Simulation summary

[r2SCAN shifted to the HSE06 gap] Sc4N2Se3 (space group C2/m, #12): principal index of refraction at λ = 589 nm with vibration direction 51° from c = 2.80, principal refractive index at 589 nm (13° from a) = 2.92, n_b(589 nm) = 2.97
[r2SCAN+rVV10 shifted to the HSE06 gap] ordered Rb2AuAs0.5P0.5 (space group Amm2, #38): refractive index along the a axis at 589 nm = 3.38, n_b(589 nm) = 2.59, n_c(589 nm) = 3.37
[r2SCAN+rVV10 shifted to the HSE06 gap] C6H12N10O3 (space group P-1, #2): refractive index at 589 nm for light polarized at 35° to b = 1.51, principal refractive index at 589 nm (33° from a) = 1.71, principal index of refraction at λ = 589 nm with vibration direction 34° from c = 1.83
[r2SCAN+rVV10 shifted to the HSE06 gap] C20H14CuO10 (space group P-1, #2): refractive index at 589 nm for light polarized at 10° to b = 1.55, principal refractive index at 589 nm (34° from a) = 1.86, principal index of refraction at λ = 589 nm with vibration direction 30° from c = 2.13
[r2SCAN+rVV10 shifted to the HSE06 gap] RbPbSb (space group P63mc, #186): ordinary index n_o at 589 nm (E ⊥ c) = 4.28, n_c(589 nm) = 2.76
[r2SCAN shifted to the HSE06 gap] Li2YReN4 (space group C2): n_b(589 nm) = 2.42, principal refractive index at 589 nm (18° from a) = 2.45, principal index of refraction at λ = 589 nm with vibration direction 58° from c = 2.51
[r2SCAN+rVV10 shifted to the HSE06 gap] C11H10Cl2N4OZn (space group Fdd2, #43): refractive index along the a axis at 589 nm = 1.79, n_b(589 nm) = 1.76, n_c(589 nm) = 1.73
[r2SCAN shifted to the HSE06 gap] MgSnMoO6 (space group P42nm, #102): ordinary index n_o at 589 nm (E ⊥ c) = 2.37, n_c(589 nm) = 2.47
[r2SCAN shifted to the HSE06 gap+SOC] BiGa2AlSe6 (space group C2/c, #15): refractive index nearly perpendicular to (100) at a wavelength of 589 nm = 2.91, n_b(589 nm) = 3.10, principal index of refraction at λ = 589 nm with vibration direction 9° from c = 3.76
[r2SCAN+U shifted to the HSE06 gap] Ba3CaU2O9 (space group P-3m1, #164): ordinary index n_o at 589 nm (E ⊥ c) = 2.02, n_c(589 nm) = 2.03
[r2SCAN+rVV10 shifted to the HSE06 gap] ordered NaGa0.5Al0.5Te2 (space group I-4, #82): ordinary index n_o at 589 nm (E ⊥ c) = 2.71, n_c(589 nm) = 2.64
[r2SCAN+U shifted to the HSE06 gap] Ba3UHf2O9 (space group P-3m1, #164): ordinary index n_o at 589 nm (E ⊥ c) = 2.17, n_c(589 nm) = 2.11